{"formula": "Na2CO3", "sg": "#2", "case": "neutral oxygen-site vacancy (VO) (site 1 of 2), 36-atom cell, μi = μi(pure element)", "xc": "GGA-PBE", "ΔEf [eV]": 4.51}
{"formula": "rock-salt SrS", "case": "neutral hydrogen interstitial (H_i), 32-atom supercell, S-rich conditions", "xc": "GGA-PBE", "ΔEf [eV]": 1.94}
{"formula": "C49 TiSi2", "case": "neutral boron interstitial (B_i), 30-atom supercell, Si-rich conditions", "xc": "DFT-LDA", "remark": "doubtful: it includes the strain energy of another functional's geometry", "ΔEf [eV]": 2.11}
{"formula": "B3 AlP", "case": "neutral native aluminum interstitial (Al_i), 54-atom supercell, Al-rich conditions", "xc": "r²SCAN", "ΔEf [eV]": 4.36}
{"formula": "ScInN2", "sg": "P2/m", "case": "neutral In vacancy (site 1 of 2), 24-atom cell, from the pure elements", "xc": "SevenNet-l3i5 (machine-learned potential)", "ΔEf [eV]": 2.79}
{"formula": "In3Al2P3As2", "sg": "#8", "case": "neutral aluminum antisite on the indium site (AlIn) (site 1 of 3), 30-atom cell, μi = μi(pure element)", "xc": "GGA-PBEsol", "ΔEf [eV]": -0.66}
{"formula": "La5YO9", "sg": "#8", "case": "neutral lithium interstitial (Li_i), 30-atom cell, μi = μi(pure element)", "xc": "GGA-PBE", "remark": "doubtful: it includes the strain energy of another functional's geometry", "ΔEf [eV]": 2.12}
{"formula": "Ti5Ge3", "sg": "P63/mcm", "case": "neutral C interstitial, 32-atom cell, Ti-rich", "xc": "GGA-PBE", "remark": "doubtful: it includes the strain energy of another functional's geometry", "ΔEf [eV]": -2.10}
{"formula": "SnSiO4", "sg": "#7", "case": "neutral native oxygen interstitial (O_i), 24-atom cell, μi = μi(pure element)", "xc": "SevenNet-0 (machine-learned potential)", "ΔEf [eV]": 1.51}
{"formula": "In2GaAlN4", "sg": "#156", "case": "neutral indium antisite on the gallium site (InGa) (site 2 of 2), 48-atom cell, μi = μi(pure element)", "xc": "GGA-PBE", "remark": "doubtful: it includes the strain energy of another functional's geometry", "ΔEf [eV]": 1.29}
{"formula": "Ti2HfCN2", "sg": "#44", "case": "neutral nitrogen-site vacancy (VN) (site 2 of 2), 30-atom cell, μi = μi(pure element)", "xc": "MACE-MPA-0 (machine-learned potential)", "ΔEf [eV]": 3.17}
{"formula": "alpha-Ge3N4", "case": "neutral copper interstitial (Cu_i), 28-atom supercell, N-rich conditions", "xc": "GGA-PBEsol", "ΔEf [eV]": 3.09}
{"formula": "CdHgSSe", "sg": "R3m", "case": "neutral Hg-on-Cd antisite, 28-atom cell, from the pure elements", "xc": "GGA-PBEsol", "ΔEf [eV]": 0.77}
{"formula": "La2YLuO6", "sg": "P3m1", "case": "neutral O vacancy (next to 3 La and 1 Y), 30-atom cell, from the pure elements", "xc": "GGA-PBE", "ΔEf [eV]": 6.45}
{"formula": "AlGaN2", "sg": "#156", "case": "neutral aluminum-site vacancy (VAl) (site 2 of 2), 32-atom cell, μi = μi(pure element)", "xc": "GGA-PBEsol", "ΔEf [eV]": 9.36}
{"formula": "Zr2SeTe3", "sg": "P3m1", "case": "neutral Se interstitial, 24-atom cell, from the pure elements", "xc": "r²SCAN", "remark": "doubtful: it includes the strain energy of another functional's geometry", "ΔEf [eV]": 1.23}
{"formula": "Ag6InSn", "sg": "#123", "case": "neutral silver-site vacancy (VAg) (next to 8 Ag, 2 In and 2 Sn), 32-atom cell, μi = μi(pure element)", "xc": "GGA-PBE", "remark": "doubtful: it includes the strain energy of another functional's geometry", "ΔEf [eV]": 0.32}
{"formula": "PbSnSeTe", "sg": "#160", "case": "neutral lead antisite on the tin site (PbSn), 28-atom cell, μi = μi(pure element)", "xc": "PET-OMat-S (machine-learned potential)", "ΔEf [eV]": -0.23}
{"formula": "SnGeSi4", "sg": "#2", "case": "neutral tin-site vacancy (VSn), 36-atom cell, μi = μi(pure element)", "xc": "PET-OMAD-S (machine-learned potential)", "ΔEf [eV]": 3.03}
{"formula": "HfPtSi", "sg": "#62", "case": "neutral silicon antisite on the platinum site (SiPt), 24-atom cell, μi = μi(pure element)", "xc": "PET-MAD-S 1.6 (machine-learned potential)", "ΔEf [eV]": 2.20}
{"formula": "SnS2", "case": "neutral sulfur-site vacancy (VS) in a sheet, 36-atom supercell, Sn-rich conditions", "xc": "GGA-PBEsol", "ΔEf [eV]": 1.13}
{"formula": "Bi3TeSe2", "sg": "#156", "case": "neutral bismuth-site vacancy (VBi) (site 6 of 6), 36-atom cell, μi = μi(pure element)", "xc": "rev-vdW-DF2", "ΔEf [eV]": 2.28}
{"formula": "Na3Li3CdBr8", "sg": "#12", "case": "neutral cadmium antisite on the sodium site (CdNa) (site 1 of 2), 30-atom cell, μi = μi(pure element)", "xc": "r²SCAN", "ΔEf [eV]": 3.57}
{"formula": "Sr2PbO4", "sg": "#55", "case": "neutral lead antisite on the strontium site (PbSr), 28-atom cell, μi = μi(pure element)", "xc": "GGA-PBEsol", "ΔEf [eV]": 3.90}